BiCuO2 (space group P4mm, no. 99), under 2 GPa by PBEsol → volumetric strain -2.982 %
Al2N7Sc4Y (space group R3m, no. 160), under 16 GPa by PBE → volumetric strain -6.725 %
LiAuTaCl6 (space group R3), at 1 GPa by rev-vdW-DF2 → volumetric strain -4.351 %
trigonal Te (space group P3121, no. 152), under 2 GPa by PBE+D3(BJ) → volumetric strain -4.851 %